Simulation summary

compound & symmetry & case & theory & remark & result \\
\hline
orthorhombic NbVWSi₆ & Fmm2 & - & PET-MAD-S 1.6 (machine-learned potential) & - & shear modulus (Hill average) 150.9 GPa; Young's modulus (Hill average) 352.0 GPa; Poisson's ratio (Hill average) 0.166; longitudinal speed of sound in a polycrystal 7.439 km/s; transverse speed of sound in a polycrystal 4.707 km/s; elastic Debye temperature 648.4 K \\
rhombohedral GaAlS₃ & R32 & - & r2SCAN & - & elastic Debye temperature 458.4 K \\
rhombohedral TiSnPtS₆ & R3 & at 4 GPa & rVV10 & - & lowest optical phonon at the zone centre (negative if imaginary) -58.48 cm⁻¹ \\
LaCoP & I41md & on the lattice of LaRhP & PET-OMat-S (machine-learned potential) & without LO-TO splitting & highest zone-center phonon 258 cm-1 \\
tetragonal Ba₃CaTe₄ & P4/mmm & - & mTASK & - & hole mass (harmonic mean over directions) 0.532 m_e \\
tetragonal V₂In & I4/mmm & - & LDA & - & volume 15.1 Å³/atom \\
SrCaPt2Ga2 & P-3m1 & on the lattice of SrYPt2Ga2 & HSE06 & - & calculated band gap 0.00 eV \\
monoclinic Mg₂SnTe₂Se₂ & P2 & at 6 GPa & PBEsol & without LO-TO splitting & highest zone-center phonon 352 cm-1 \\